Relaxed structures from a DFT study of a Si dangling bond (backed by two Si and one O) near the interface of HfSiO4 on Si(001)

They can include metastable forms and reference structures, such as a clean host or a free molecule. Learned potentials proposed many of the starting structures, and made any amorphous part.

A reaction's end (H6Hf19O88Si123), relaxed in r2SCAN:
236
Lattice="10.8885 0 0 0 10.8885 0 -1.2979 0.0441 32.6726" pbc="T T T"
O 9.249 1.429 0.135
O 1.212 3.937 0.058
O 3.597 6.816 0.067
Si 0.258 5.223 0.449
Si 4.831 5.773 0.43
Si 5.634 10.246 0.439
Si 8.109 2.502 0.627
Si 7.439 8.649 0.615
Si 10.354 0.348 0.684
Si 2.287 2.883 0.741
Si 2.556 7.926 0.719
Si 9.335 4.181 1.726
Si 6.487 1.238 1.759
Si 6.458 6.872 1.786
Si 3.849 9.529 1.846
Si 3.852 4.149 1.896
Si 9.195 9.568 1.875
Si 1.048 1.412 2.038
Si 1.11 6.725 2.054
Si 5.197 2.684 3.144
Si 7.894 5.487 3.081
Si 10.564 8.171 3.215
Si 2.473 10.884 3.222
Si 7.862 0.023 3.272
Si 10.586 2.844 3.283
Si 5.131 8.149 3.273
Si 2.512 5.426 3.378
Si 6.57 4.083 4.491
Si 3.813 1.382 4.57
Si 9.231 1.421 4.595
Si 9.197 6.814 4.559
Si 1.088 9.522 4.562
Si 6.506 9.529 4.614
Si 1.087 4.099 4.678
Si 3.829 6.824 4.69
Si 10.62 0.028 5.911
Si 7.883 2.765 5.947
Si 5.224 5.424 5.935
Si 5.151 0.02 5.953
Si 2.45 2.706 5.976
Si 10.582 5.485 5.954
Si 2.43 8.193 5.98
Si 7.869 8.164 5.958
Si 1.082 1.351 7.331
Si 6.524 1.387 7.295
Si 3.829 4.088 7.293
Si 9.246 4.109 7.328
Si 1.059 6.832 7.314
Si 6.537 6.793 7.341
Si 9.258 9.546 7.273
Si 3.795 9.555 7.337
Si 2.448 5.46 8.631
Si 7.891 10.898 8.632
Si -0.279 2.733 8.678
Si 5.176 2.739 8.663
Si 7.897 5.449 8.715
Si -0.289 8.196 8.662
Si 5.159 8.171 8.683
Si 2.438 10.898 8.712
Si 3.831 1.391 10.03
Si 9.222 1.362 10.02
Si 1.112 4.105 10.014
Si 3.776 6.808 10.034
Si 9.26 6.84 10.043
Si 6.552 9.539 10.022
Si 6.516 4.081 10.06
Si 1.066 9.52 10.051
Si 5.197 0.025 11.374
Si 7.856 2.688 11.414
Si 2.497 2.772 11.38
Si -0.246 5.474 11.367
Si 5.145 5.459 11.396
Si 2.421 8.157 11.419
Si 7.893 8.181 11.416
Si -0.313 10.886 11.374
Si 1.106 1.373 12.629
Si 9.255 4.098 12.662
Si 3.836 9.547 12.7
Si 6.5 1.338 12.842
Si 3.836 4.112 12.821
Si 1.074 6.795 12.818
Si 6.497 6.818 12.754
Si 9.236 9.549 12.798
Si -0.232 2.736 13.942
Si 2.461 0.04 13.989
Si 7.861 5.393 14.033
Si 5.161 8.228 14.122
Si 5.165 2.734 14.228
Si 2.472 5.465 14.197
Si -0.314 8.166 14.16
Si 7.853 10.845 14.218
Si 9.325 1.419 15.322
Si 1.06 4.031 15.416
Si 9.093 6.812 15.427
Si 1.18 9.557 15.378
Si 3.682 1.377 15.501
Si 3.86 6.857 15.545
Si 6.615 4.06 15.562
Si 6.506 9.462 15.667
Si -0.076 0.178 16.609
Si -0.491 5.298 16.583
Si 5.622 5.846 16.706
Si 8.364 2.962 16.8
Si 2.744 8.519 16.818
Si 4.901 10.78 16.821
Si 2.035 2.454 16.886
Si 7.311 7.514 16.874
O 9.372 4.195 17.248
O 0.937 1.271 17.373
O 3.849 9.637 17.526
H 10.115 10.285 17.647
O 0.318 6.184 17.677
H 7.772 10.584 18.001
O 5.359 0.81 18.11
O 8.182 2.068 18.123
H 5.245 5.487 18.095
H 7.989 9.892 18.16
O 2.066 8.214 18.278
O 2.379 3.003 18.369
O 7.62 7.522 18.491
Hf 0.566 7.189 19.307
O 3.143 0.658 19.612
Si 4.778 1.01 19.604
O -0.345 0.48 19.842
O 9.891 8.587 19.771
Hf 3.181 9.431 19.887
Hf 8.819 1.765 19.985
Hf 1.506 2.113 19.972
O 9.8 5.914 20.011
O 4.138 7.747 20.092
O 5.075 2.465 20.217
O -0.126 3.284 20.151
O 4.311 5.062 20.247
O 1.923 6.276 20.329
O 1.251 9.246 20.324
O 7.462 0.473 20.363
Hf 8.222 7.312 20.366
O 8.313 3.679 20.468
Si -0.25 9.869 20.505
O 5.184 10.551 20.482
Si 9.712 4.42 20.727
Si 3.496 6.385 20.736
Si 4.227 3.633 21.001
O 2.687 3.181 21.091
O 7.576 9.02 21.265
Si 6.596 10.391 21.469
O 7.027 6.25 21.657
O 1.375 0.962 21.883
O 9.322 1.683 22.126
O 3.15 9.768 22.05
O -0.638 9.924 22.07
O 9.963 4.76 22.301
O 3.605 6.581 22.317
O 9.275 7.383 22.351
O 4.893 3.892 22.492
O 5.716 9.26 22.616
Si 2.655 0.307 22.71
O 6.907 0.563 22.709
O 3.83 1.36 22.91
Si 8.009 1.68 23.145
Si 9.647 6.059 23.227
Hf 7.327 8.022 23.197
Hf -0.19 0.41 23.32
Hf 6.535 5.055 23.328
Hf 4.111 8.203 23.327
O 7.317 3.12 23.381
O 5.721 6.978 23.903
O 2.067 8.005 24.025
O 8.233 5.912 24.053
O 1.845 10.916 24.102
Hf 4.567 2.689 24.193
O 0.022 6.211 24.199
O 8.906 1.013 24.37
O 7.834 9.147 24.667
Si 1.331 6.832 24.89
O 5.659 1.313 25.024
O -0.238 10.03 24.957
O 5.609 4.395 25.166
O 2.428 5.672 25.211
O 3.966 9.221 25.168
O 3.003 3.122 25.32
Hf 1.741 9.445 25.728
Hf 8.859 10.327 25.802
Si 2.52 4.394 26.204
O 0.964 7.692 26.213
Si 5.903 1.104 26.585
Si 4.527 9.273 26.693
O 7.441 0.687 26.92
O 1.062 4.278 26.931
O -1.058 1.181 26.956
O 5.652 8.167 27.063
O 5.06 10.733 27.09
Hf 5.706 4.429 27.21
O 1.203 10.636 27.224
O 5.621 2.501 27.309
O 3.581 4.614 27.442
O 8.98 9.177 27.408
O 3.159 9.105 27.526
O 7.624 4.721 27.732
Si 0.205 0.782 27.825
O 1.13 2.021 28.399
O 5.186 6.147 28.641
Si 5.8 7.653 28.62
Hf 8.404 1.101 28.68
Hf 0.597 4.099 28.779
O 9.566 3.212 28.886
Si 8.472 8.894 28.907
Si 8.644 4.605 28.983
O 7.384 7.68 28.997
O 3.541 0.851 29.059
O -0.924 5.616 29.054
O -0.592 0.306 29.189
O 5.249 3.812 29.545
O 7.837 10.269 29.468
Si 2.313 1.7 29.578
O 1.619 5.72 29.636
O 4.907 8.57 29.587
Hf 3.678 5.049 29.696
Hf 3.349 9.782 29.662
O 7.172 2.079 29.786
O -1.087 8.512 29.822
O 2.408 3.313 29.894
O 1.617 8.775 29.924
O 7.721 4.559 30.327
Si 6.547 3.406 30.429
Hf 0.178 7.019 30.395
O 1.58 0.67 30.606
Hf 0.198 10.101 30.739
O 3.982 5.389 31.584
O 3.852 10.264 31.561
O -0.946 6.097 31.718
H 6.566 8.289 31.919
O 6.115 3.197 31.964
O -1.04 10.791 32.043
O 0.406 8.425 32.057
H 1.695 2.222 32.325

A reaction's end (H6Hf19O88Si123), relaxed in r2SCAN:
236
Lattice="10.8885 0 0 0 10.8885 0 -1.2979 0.0441 32.6726" pbc="T T T"
O 9.274 1.42 0.131
O 1.237 3.927 0.054
O 3.622 6.806 0.063
Si 0.283 5.214 0.445
Si 4.857 5.763 0.426
Si 5.658 10.236 0.435
Si 8.134 2.493 0.622
Si 7.464 8.64 0.611
Si 10.379 0.338 0.68
Si 2.312 2.874 0.737
Si 2.581 7.916 0.715
Si 9.36 4.172 1.721
Si 6.512 1.228 1.755
Si 6.483 6.863 1.782
Si 3.874 9.52 1.842
Si 3.876 4.14 1.892
Si 9.22 9.558 1.87
Si 1.073 1.403 2.033
Si 1.135 6.716 2.05
Si 5.222 2.674 3.139
Si 7.919 5.478 3.077
Si 10.589 8.162 3.211
Si 2.498 10.874 3.218
Si 7.886 0.014 3.268
Si 10.61 2.835 3.279
Si 5.156 8.139 3.269
Si 2.537 5.417 3.374
Si 6.594 4.074 4.487
Si 3.837 1.373 4.565
Si 9.256 1.412 4.591
Si 9.222 6.805 4.554
Si 1.112 9.512 4.558
Si 6.531 9.52 4.61
Si 1.111 4.089 4.674
Si 3.854 6.815 4.686
Si 5.176 0.011 5.949
Si 10.645 0.018 5.907
Si 7.908 2.756 5.943
Si 5.248 5.415 5.931
Si 10.606 5.476 5.949
Si 2.474 2.697 5.971
Si 2.454 8.184 5.976
Si 7.893 8.155 5.954
Si 1.106 1.342 7.327
Si 6.548 1.378 7.29
Si 3.853 4.08 7.289
Si 9.27 4.1 7.324
Si 1.083 6.823 7.31
Si 6.561 6.784 7.337
Si 3.819 9.546 7.332
Si 9.282 9.537 7.269
Si 2.473 5.451 8.627
Si 7.915 10.89 8.627
Si -0.255 2.724 8.674
Si 5.201 2.731 8.659
Si 7.921 5.441 8.711
Si -0.265 8.187 8.658
Si 5.183 8.162 8.678
Si 2.462 10.889 8.708
Si 3.855 1.383 10.026
Si 9.247 1.354 10.015
Si 1.137 4.096 10.009
Si 3.8 6.8 10.03
Si 9.284 6.831 10.039
Si 1.09 9.511 10.048
Si 6.576 9.531 10.018
Si 6.541 4.072 10.056
Si 5.221 0.016 11.369
Si 7.88 2.68 11.41
Si 2.521 2.764 11.376
Si -0.223 5.465 11.363
Si 5.169 5.451 11.392
Si 2.446 8.149 11.416
Si 7.917 8.173 11.412
Si -0.289 10.878 11.37
Si 1.13 1.365 12.626
Si 9.279 4.09 12.658
Si 6.522 6.81 12.749
Si 3.861 9.539 12.697
Si 6.524 1.33 12.838
Si 3.86 4.104 12.816
Si 1.097 6.787 12.813
Si 9.26 9.542 12.794
Si -0.208 2.727 13.938
Si 2.485 0.032 13.985
Si 7.885 5.384 14.028
Si 5.186 8.22 14.118
Si 5.189 2.726 14.224
Si 2.496 5.457 14.192
Si -0.29 8.159 14.155
Si 7.876 10.837 14.215
Si 9.346 1.413 15.319
Si 1.085 4.023 15.411
Si 9.117 6.805 15.422
Si 1.203 9.549 15.374
Si 3.706 1.369 15.497
Si 3.883 6.85 15.54
Si 6.639 4.052 15.557
Si 6.531 9.453 15.666
Si -0.054 0.172 16.602
Si -0.466 5.293 16.577
Si 5.643 5.837 16.699
Si 8.387 2.958 16.798
Si 2.768 8.511 16.814
Si 4.927 10.772 16.817
Si 2.058 2.445 16.882
Si 7.336 7.501 16.875
O 9.396 4.192 17.241
O 0.959 1.263 17.368
O 3.873 9.629 17.522
H 10.136 10.274 17.639
O 0.343 6.177 17.671
H 8.071 10.042 17.85
O 5.383 0.8 18.107
O 8.212 2.071 18.125
H 5.264 5.477 18.088
O 2.092 8.205 18.274
O 2.404 2.992 18.366
H 7.695 10.369 18.403
O 7.642 7.484 18.491
Hf 0.592 7.177 19.304
O 3.167 0.646 19.61
Si 4.801 1 19.601
O -0.318 0.467 19.836
O 9.917 8.573 19.767
Hf 3.205 9.419 19.882
Hf 8.848 1.756 19.979
Hf 1.532 2.102 19.97
O 9.83 5.901 20.01
O -0.103 3.27 20.148
O 4.166 7.737 20.087
O 5.101 2.453 20.215
O 4.34 5.051 20.244
O 7.495 0.448 20.346
O 1.952 6.264 20.323
O 1.276 9.234 20.321
Hf 8.249 7.298 20.361
O 8.339 3.668 20.47
Si -0.225 9.856 20.5
O 5.211 10.54 20.476
Si 9.738 4.408 20.728
Si 3.524 6.374 20.731
Si 4.254 3.622 20.999
O 2.714 3.171 21.087
O 7.602 9.005 21.261
Si 6.623 10.376 21.463
O 7.054 6.237 21.657
O 1.401 0.951 21.879
O 3.177 9.758 22.046
O 9.348 1.672 22.121
O -0.614 9.912 22.065
O 9.991 4.747 22.301
O 3.632 6.571 22.313
O 9.302 7.371 22.351
O 4.919 3.881 22.49
O 5.744 9.251 22.612
Si 2.681 0.296 22.706
O 6.932 0.558 22.693
O 3.855 1.349 22.907
Si 8.036 1.67 23.139
Si 9.674 6.047 23.227
Hf 7.355 8.009 23.192
Hf -0.164 0.397 23.315
Hf 6.562 5.045 23.325
Hf 4.138 8.192 23.323
O 7.344 3.109 23.378
O 5.747 6.968 23.899
O 2.094 7.994 24.022
O 8.26 5.9 24.053
O 1.87 10.904 24.097
Hf 4.594 2.678 24.19
O 0.05 6.198 24.197
O 8.93 1 24.364
O 7.86 9.137 24.662
Si 1.359 6.82 24.888
O 5.688 1.3 25.018
O -0.212 10.018 24.952
O 5.635 4.384 25.163
O 2.456 5.662 25.209
O 3.993 9.211 25.163
O 3.03 3.111 25.317
Hf 1.768 9.434 25.724
Hf 8.885 10.316 25.797
Si 2.547 4.383 26.2
O 0.991 7.681 26.21
Si 5.93 1.093 26.58
Si 4.553 9.262 26.689
O 7.468 0.676 26.915
O 1.088 4.267 26.927
O -1.032 1.171 26.951
O 5.679 8.157 27.058
O 5.086 10.723 27.085
Hf 5.732 4.418 27.206
O 1.23 10.626 27.218
O 5.647 2.49 27.304
O 3.608 4.603 27.439
O 9.006 9.165 27.403
O 3.185 9.094 27.522
O 7.651 4.71 27.728
Si 0.232 0.772 27.82
O 1.156 2.01 28.395
O 5.212 6.136 28.637
Si 5.826 7.643 28.616
Hf 8.43 1.091 28.676
Hf 0.624 4.089 28.775
O 9.593 3.201 28.882
Si 8.498 8.883 28.902
Si 8.671 4.595 28.979
O -0.898 5.606 29.05
O 7.41 7.669 28.993
O 3.566 0.841 29.055
O -0.565 0.295 29.184
O 5.276 3.802 29.54
O 7.863 10.259 29.463
Si 2.338 1.69 29.574
O 1.645 5.71 29.632
O 4.933 8.56 29.583
Hf 3.704 5.038 29.692
Hf 3.375 9.771 29.658
O 7.198 2.069 29.781
O -1.06 8.501 29.818
O 2.434 3.303 29.89
O 1.643 8.766 29.919
O 7.748 4.548 30.323
Si 6.573 3.396 30.425
Hf 0.204 7.009 30.39
O 1.605 0.661 30.602
Hf 0.224 10.092 30.735
O 4.007 5.379 31.581
O 3.877 10.254 31.557
O -0.92 6.088 31.713
H 6.591 8.28 31.915
O 6.14 3.186 31.959
O -1.015 10.781 32.038
O 0.431 8.415 32.053
H 1.72 2.213 32.321

A reaction's end (H6Hf19O88Si123), relaxed in r2SCAN:
236
Lattice="10.8885 0 0 0 10.8885 0 -1.2979 0.0441 32.6726" pbc="T T T"
O 9.257 1.434 0.134
O 1.22 3.941 0.057
O 3.607 6.82 0.068
Si 0.264 5.226 0.448
Si 4.84 5.776 0.428
Si 5.64 10.249 0.435
Si 8.116 2.506 0.626
Si 7.446 8.653 0.612
Si 10.361 0.352 0.683
Si 2.295 2.887 0.738
Si 2.563 7.929 0.716
Si 9.342 4.185 1.724
Si 6.494 1.24 1.757
Si 6.467 6.876 1.783
Si 3.857 9.533 1.844
Si 3.86 4.153 1.894
Si 9.203 9.571 1.873
Si 1.056 1.416 2.035
Si 1.118 6.729 2.052
Si 5.206 2.688 3.142
Si 7.903 5.492 3.08
Si 10.572 8.175 3.213
Si 2.482 10.888 3.221
Si 7.87 0.027 3.27
Si 10.595 2.849 3.28
Si 5.14 8.153 3.27
Si 2.521 5.431 3.376
Si 6.579 4.088 4.489
Si 3.822 1.387 4.569
Si 9.24 1.426 4.591
Si 9.207 6.819 4.558
Si 1.096 9.526 4.561
Si 6.515 9.534 4.612
Si 1.096 4.103 4.676
Si 3.839 6.829 4.687
Si 10.628 0.034 5.908
Si 7.893 2.769 5.945
Si 5.233 5.429 5.933
Si 5.161 0.025 5.952
Si 2.459 2.711 5.974
Si 10.592 5.489 5.952
Si 2.44 8.198 5.977
Si 7.878 8.169 5.956
Si 1.09 1.356 7.328
Si 6.535 1.392 7.293
Si 3.838 4.094 7.291
Si 9.255 4.114 7.325
Si 1.071 6.835 7.312
Si 6.546 6.799 7.339
Si 3.805 9.559 7.335
Si 9.267 9.553 7.271
Si 7.897 0.013 8.632
Si 2.461 5.465 8.633
Si 2.447 0.015 8.708
Si -0.271 2.738 8.677
Si 5.188 2.747 8.659
Si 7.907 5.456 8.711
Si -0.276 8.203 8.655
Si 5.168 8.176 8.683
Si 3.841 1.398 10.023
Si 9.231 1.364 10.017
Si 1.12 4.111 10.012
Si 3.79 6.813 10.039
Si 9.269 6.851 10.033
Si 1.08 9.522 10.048
Si 6.556 9.545 10.027
Si 6.526 4.089 10.057
Si 5.196 0.033 11.376
Si 7.864 2.693 11.407
Si 2.509 2.777 11.374
Si -0.237 5.491 11.358
Si 5.162 5.467 11.403
Si 2.437 8.164 11.424
Si 7.902 8.184 11.413
Si -0.303 10.884 11.368
Si 1.122 1.367 12.615
Si 9.263 4.113 12.641
Si 3.845 9.553 12.716
Si 6.501 1.35 12.838
Si 3.844 4.118 12.818
Si 1.083 6.806 12.817
Si 6.52 6.823 12.766
Si 9.245 9.548 12.795
Si -0.211 2.753 13.896
Si 2.453 0.037 14.005
Si 7.878 5.382 14.042
Si 5.189 8.242 14.135
Si 5.163 2.74 14.232
Si 2.484 5.476 14.191
Si -0.311 8.166 14.166
Si 7.861 10.856 14.201
Si 9.323 1.464 15.258
Si 1.076 4.019 15.386
Si 9.115 6.788 15.444
Si 1.153 9.575 15.411
Si 3.684 1.376 15.505
Si 3.869 6.874 15.539
Si 6.606 4.067 15.572
Si 6.538 9.489 15.687
Si -0.123 0.246 16.589
Si -0.461 5.245 16.598
Si 5.628 5.871 16.713
Si 8.353 2.945 16.783
Si 2.75 8.524 16.821
Si 4.911 10.787 16.828
Si 2.039 2.461 16.885
Si 7.335 7.529 16.883
O 9.366 4.167 17.24
H -0.394 8.058 17.215
O 0.908 1.307 17.369
O 3.857 9.639 17.527
H 9.945 10.468 17.625
O 0.421 5.992 17.735
H 10.182 8.548 17.688
O 5.358 0.82 18.115
O 8.197 2.018 18.086
H 5.249 5.514 18.103
O 2.098 8.17 18.278
O 2.392 2.997 18.37
O 7.657 7.546 18.494
Hf 0.569 7.155 19.281
O 3.141 0.651 19.613
Si 4.773 1.009 19.607
O 9.904 8.555 19.849
O -0.336 0.453 19.851
Hf 3.195 9.422 19.894
Hf 8.822 1.722 19.953
Hf 1.507 2.105 19.971
O 9.788 5.891 20
O -0.127 3.267 20.141
O 4.149 7.739 20.119
O 5.075 2.459 20.227
O 7.489 0.395 20.307
O 4.299 5.057 20.252
O 1.268 9.251 20.305
O 8.308 3.639 20.436
O 1.914 6.294 20.355
Hf 8.23 7.296 20.379
Si -0.231 9.851 20.535
O 5.184 10.546 20.478
Si 9.697 4.393 20.712
Si 3.492 6.38 20.754
Si 4.223 3.627 21.008
O 2.683 3.173 21.093
O 7.58 8.996 21.282
Si 6.604 10.37 21.45
O 7.026 6.23 21.664
O 1.377 0.962 21.887
O 9.32 1.667 22.106
O 3.151 9.765 22.053
O -0.609 9.911 22.101
O 9.936 4.736 22.289
O 3.607 6.563 22.336
O 9.271 7.364 22.362
O 4.887 3.886 22.498
O 5.719 9.254 22.616
Si 2.656 0.303 22.713
O 6.901 0.576 22.661
O 3.831 1.355 22.913
Si 8.008 1.677 23.123
Si 9.643 6.034 23.226
Hf 7.329 8.012 23.207
Hf -0.186 0.42 23.327
Hf 6.535 5.047 23.331
Hf 4.114 8.197 23.328
O 7.32 3.117 23.367
O 5.722 6.974 23.911
O 2.064 8.002 24.021
O 8.234 5.894 24.064
O 1.847 10.914 24.106
Hf 4.565 2.683 24.196
O 0.032 6.181 24.182
O 8.894 1.011 24.357
O 7.831 9.151 24.669
Si 1.329 6.824 24.881
O 5.668 1.308 25.019
O -0.238 10.041 24.965
O 5.609 4.385 25.169
O 2.432 5.673 25.214
O 3.964 9.214 25.166
O 3.001 3.119 25.323
Hf 1.735 9.438 25.726
Hf 8.855 10.334 25.8
Si 2.521 4.394 26.204
O 0.949 7.686 26.2
Si 5.903 1.1 26.582
Si 4.526 9.267 26.69
O 7.441 0.69 26.922
O 1.062 4.279 26.931
O -1.056 1.184 26.953
O 5.652 8.163 27.06
O 5.06 10.728 27.084
Hf 5.706 4.424 27.21
O 1.205 10.631 27.226
O 5.613 2.496 27.307
O 3.582 4.613 27.443
O 8.979 9.182 27.406
O 3.158 9.098 27.524
O 7.626 4.715 27.732
Si 0.208 0.781 27.822
O 1.133 2.019 28.395
O 5.189 6.144 28.641
Si 5.802 7.652 28.619
Hf 8.406 1.102 28.681
Hf 0.6 4.097 28.779
O 9.569 3.211 28.888
Si 8.473 8.896 28.905
Si 8.646 4.604 28.983
O 7.386 7.681 28.994
O 3.543 0.849 29.055
O -0.923 5.616 29.053
O -0.59 0.307 29.187
O 5.251 3.81 29.545
O 7.839 10.27 29.47
Si 2.316 1.699 29.573
O 1.621 5.719 29.637
O 4.909 8.569 29.585
Hf 3.681 5.048 29.695
Hf 3.351 9.781 29.658
O 7.174 2.08 29.787
O -1.084 8.512 29.819
O 2.411 3.311 29.892
O 1.619 8.774 29.921
O 7.723 4.56 30.326
Si 6.55 3.407 30.429
Hf 0.18 7.019 30.391
O 1.584 0.669 30.602
Hf 0.201 10.101 30.736
O 3.987 5.39 31.583
O 3.857 10.265 31.558
O -0.943 6.1 31.716
H 6.574 8.293 31.916
O 6.119 3.199 31.965
O -1.034 10.793 32.042
O 0.411 8.425 32.055
H 1.702 2.226 32.322

A reaction's end (H6Hf19O88Si123), relaxed in HSE06:
236
Lattice="10.8885 0 0 0 10.8885 0 -1.2979 0.0441 32.6726" pbc="T T T"
O 1.225 3.925 0.094
O 3.624 6.805 0.096
O 9.278 1.414 0.159
Si 4.854 5.76 0.443
Si 0.277 5.214 0.47
Si 5.653 10.235 0.459
Si 8.138 2.487 0.635
Si 7.455 8.643 0.644
Si 10.378 0.332 0.706
Si 2.578 7.913 0.731
Si 2.304 2.874 0.764
Si 9.356 4.169 1.739
Si 6.512 1.227 1.769
Si 6.478 6.859 1.801
Si 3.873 4.14 1.911
Si 3.871 9.515 1.863
Si 9.214 9.56 1.897
Si 1.069 1.4 2.058
Si 1.131 6.718 2.068
Si 7.917 5.476 3.092
Si 5.221 2.672 3.152
Si 10.584 8.161 3.229
Si 2.497 10.871 3.236
Si 7.881 0.016 3.286
Si 10.606 2.835 3.295
Si 5.152 8.136 3.284
Si 2.534 5.418 3.389
Si 6.592 4.072 4.497
Si 3.837 1.372 4.576
Si 9.252 1.413 4.605
Si 9.219 6.803 4.567
Si 1.11 9.511 4.571
Si 6.527 9.518 4.621
Si 1.109 4.089 4.686
Si 3.85 6.814 4.7
Si 10.643 0.018 5.914
Si 5.247 5.413 5.938
Si 5.174 0.009 5.957
Si 2.473 2.695 5.978
Si 7.905 2.756 5.953
Si 10.604 5.475 5.958
Si 2.451 8.183 5.985
Si 7.891 8.153 5.962
Si 1.104 1.341 7.33
Si 6.546 1.377 7.295
Si 3.852 4.078 7.292
Si 9.268 4.1 7.329
Si 1.081 6.822 7.316
Si 6.559 6.782 7.341
Si 3.817 9.546 7.338
Si 9.281 9.536 7.272
Si 2.472 5.45 8.627
Si 7.914 10.888 8.627
Si -0.256 2.723 8.673
Si 5.199 2.731 8.659
Si 7.92 5.441 8.712
Si -0.266 8.187 8.658
Si 5.181 8.161 8.678
Si 2.459 10.889 8.709
Si 3.853 1.383 10.022
Si 9.245 1.353 10.012
Si 1.136 4.094 10.005
Si 3.799 6.799 10.027
Si 9.283 6.832 10.035
Si 1.089 9.511 10.046
Si 6.575 9.53 10.013
Si 6.539 4.071 10.053
Si 5.22 0.017 11.359
Si 7.879 2.678 11.403
Si 2.521 2.765 11.37
Si -0.222 5.465 11.351
Si 5.169 5.451 11.385
Si 2.446 8.148 11.41
Si 7.916 8.173 11.404
Si -0.29 10.878 11.363
Si 1.129 1.365 12.616
Si 9.278 4.092 12.643
Si 6.521 6.81 12.739
Si 3.863 9.539 12.685
Si 6.521 1.329 12.827
Si 3.861 4.104 12.807
Si 1.097 6.783 12.8
Si 9.257 9.542 12.783
Si -0.21 2.731 13.921
Si 2.488 0.032 13.97
Si 7.885 5.384 14.012
Si -0.291 8.155 14.134
Si 5.19 8.222 14.104
Si 5.19 2.727 14.21
Si 2.498 5.458 14.178
Si 7.87 10.834 14.2
Si 9.339 1.415 15.293
Si 1.203 9.541 15.346
Si 1.086 4.024 15.393
Si 9.115 6.805 15.401
Si 3.708 1.371 15.48
Si 6.643 4.052 15.539
Si 3.887 6.855 15.519
Si 6.53 9.451 15.656
Si -0.06 0.166 16.558
Si -0.465 5.295 16.553
Si 5.648 5.841 16.674
Si 8.39 2.957 16.78
Si 2.77 8.514 16.795
Si 4.923 10.773 16.804
Si 2.051 2.436 16.856
Si 7.343 7.5 16.861
O 9.398 4.192 17.204
O 0.96 1.249 17.307
O 3.867 9.634 17.502
H 10.13 10.282 17.605
O 0.331 6.177 17.655
H 8.071 10.053 17.8
O 5.375 0.796 18.099
O 8.225 2.085 18.116
H 5.261 5.476 18.058
O 2.38 2.97 18.347
O 2.096 8.204 18.252
H 7.692 10.379 18.351
O 7.657 7.482 18.473
Hf 0.605 7.173 19.283
O 3.176 0.65 19.611
Si 4.807 1.002 19.595
O -0.314 0.463 19.823
O 9.933 8.567 19.758
Hf 3.215 9.422 19.872
Hf 8.853 1.755 19.97
Hf 1.547 2.112 19.978
O 9.842 5.898 20.007
O 4.17 7.74 20.061
O 5.106 2.456 20.204
O -0.094 3.267 20.153
O 4.358 5.058 20.243
O 7.501 0.444 20.336
O 1.969 6.265 20.299
Hf 8.261 7.298 20.348
O 1.287 9.234 20.299
O 8.355 3.666 20.466
Si -0.212 9.854 20.485
O 5.218 10.545 20.471
Si 9.75 4.408 20.726
Si 3.535 6.383 20.714
Si 4.271 3.629 20.994
O 2.732 3.182 21.079
O 7.605 9.001 21.25
Si 6.632 10.375 21.452
O 7.075 6.241 21.655
O 1.408 0.956 21.875
O 3.184 9.764 22.04
O -0.594 9.911 22.047
O 9.351 1.663 22.115
O 10.001 4.752 22.296
O 3.638 6.599 22.291
O 9.309 7.372 22.34
O 4.933 3.88 22.485
O 5.755 9.251 22.605
Si 2.683 0.298 22.702
O 6.943 0.554 22.683
O 3.846 1.355 22.92
Si 8.042 1.666 23.134
Si 9.683 6.052 23.217
Hf 7.364 8.008 23.18
Hf -0.163 0.392 23.305
Hf 6.58 5.042 23.32
Hf 4.149 8.198 23.326
O 7.357 3.104 23.372
O 5.757 6.966 23.882
O 8.272 5.904 24.044
O 2.11 7.988 24.032
O 1.864 10.898 24.084
Hf 4.591 2.686 24.191
O 0.058 6.205 24.183
O 8.937 0.995 24.356
O 7.88 9.124 24.658
Si 1.36 6.822 24.889
O -0.214 10.026 24.947
O 5.684 1.314 25.022
O 5.647 4.384 25.158
O 2.447 5.662 25.223
O 3.987 9.213 25.175
O 3.034 3.123 25.321
Hf 1.761 9.438 25.719
Hf 8.883 10.311 25.796
Si 2.548 4.385 26.211
O 0.981 7.687 26.2
Si 5.93 1.098 26.579
Si 4.539 9.276 26.701
O 7.462 0.666 26.914
O 1.098 4.258 26.942
O -1.043 1.166 26.965
O 5.658 8.168 27.073
O 5.075 10.737 27.083
Hf 5.736 4.423 27.207
O 1.219 10.639 27.204
O 5.663 2.497 27.303
O 3.614 4.603 27.443
O 9.002 9.172 27.412
O 3.174 9.114 27.532
O 7.651 4.715 27.736
Si 0.224 0.768 27.828
O 1.144 2.004 28.411
O 5.205 6.137 28.642
Si 5.811 7.647 28.625
Hf 8.425 1.086 28.677
Hf 0.618 4.084 28.783
O 9.588 3.199 28.882
Si 8.493 8.885 28.907
Si 8.667 4.587 28.985
O 7.395 7.682 28.995
O 3.55 0.835 29.081
O -0.901 5.594 29.067
O -0.57 0.289 29.19
O 7.866 10.259 29.471
Si 2.322 1.684 29.59
O 5.278 3.807 29.556
O 1.636 5.702 29.648
O 4.916 8.552 29.594
Hf 3.702 5.03 29.707
Hf 3.367 9.771 29.685
O 7.198 2.069 29.782
O -1.071 8.493 29.828
O 2.425 3.297 29.893
O 1.631 8.775 29.934
O 7.748 4.541 30.327
Si 6.577 3.39 30.432
Hf 0.192 7 30.406
O 1.59 0.66 30.619
Hf 0.208 10.087 30.75
O 3.991 5.374 31.597
O 3.873 10.25 31.583
O -0.919 6.08 31.737
H 6.585 8.286 31.95
O 6.154 3.176 31.967
O 0.436 8.405 32.063
O -1.015 10.767 32.071
H 1.702 2.219 32.339
